First-principles data

We ran GGA-PBE on LiNbO3-type TaLiO$_{3}$ ((0001)-plane biaxial strain: +2.4%) and found that its ε$_{⊥}$ (normal to the (0001) plane) is -1.308 %.

When Ga2AlN3 [P3m1] (+1% biaxial strain in the (0001) plane) is calculated with GGA-PBE, the ε$_{⊥}$ (normal to the (0001) plane) is -0.475 %.

When ordered In$_{0.5}$Ga$_{0.5}$P [P3m1, No. 156] ((0001)-plane biaxial strain: -1.5%) is calculated with GGA-PBEsol, the ε$_{⊥}$ (normal to the (0001) plane) is 0.721 %.

We ran PBE+D3(BJ) on SnZrS$_{3}$Te [P3m1, No. 156] ((0001)-plane biaxial strain: -1%) and found that its ε$_{⊥}$ (normal to the (0001) plane) is 0.750 %.

When Mn$_{2}$SbPb [P$\bar{6}$m2, No. 187] ((0001)-plane biaxial strain: -1%) is calculated with GGA-PBE, the ε$_{⊥}$ (normal to the (0001) plane) is 0.885 %.

When delta2-MoN ((0001)-plane biaxial strain: +1.5%) is calculated with GGA-PBEsol, the ε$_{⊥}$ (normal to the (0001) plane) is -0.847 %.

When ordered TiTa$_{0.5}$Nb$_{0.5}$N$_{2}$ [R3m, No. 160] ((0001)-plane biaxial strain: +0.8%) is calculated with r²SCAN, the ε$_{⊥}$ (normal to the (0001) plane) is -0.780 %.

When AlGaInP$_{3}$ [P3m1, No. 156] ((0001)-plane biaxial strain: +1%) is calculated with GGA-PBEsol, the ε$_{⊥}$ (normal to the (0001) plane) is -0.540 %.

We ran GGA-PBE on Zn3SSeTe [P3m1] (under biaxial strain of +1.5% in the (0001) plane) and found that its ε$_{⊥}$ (normal to the (0001) plane) is -0.867 %.

We ran rev-vdW-DF2 on VHfS$_{4}$ [P$\bar{3}$m1, No. 164] ((0001)-plane biaxial strain: -1.2%) and found that its ε$_{⊥}$ (normal to the (0001) plane) is 0.603 %.

When SnHfO$_{4}$ [P$\bar{3}$m1, No. 164] ((0001)-plane biaxial strain: +1%) is calculated with PBE+D3(BJ), the ε$_{⊥}$ (normal to the (0001) plane) is -0.644 %.

When SnPbO$_{2}$ [R3m, No. 160] ((0001)-plane biaxial strain: +1.5%) is calculated with GGA-PBE, the ε$_{⊥}$ (normal to the (0001) plane) is -1.689 %.

When Sb$_{2}$Te$_{3}$ [R$\bar{3}$m, No. 166] ((0001)-plane biaxial strain: +2%) is calculated with PBE+D3(BJ), the ε$_{⊥}$ (normal to the (0001) plane) is -2.150 %.

When Ca3FeN3 [P63/m] (-0.5% biaxial strain in the (0001) plane) is calculated with GGA-PBEsol, the ε$_{⊥}$ (normal to the (0001) plane) is 0.261 %.

When SrAl2Si2 [P-3m1] (-3% biaxial strain in the (0001) plane) is calculated with GGA-PBE, the ε$_{⊥}$ (normal to the (0001) plane) is 1.575 %.

When SnTi$_{2}$ [P6$_{3}$/mmc, No. 194] ((0001)-plane biaxial strain: +1%) is calculated with GGA-PBEsol, the ε$_{⊥}$ (normal to the (0001) plane) is -0.337 %.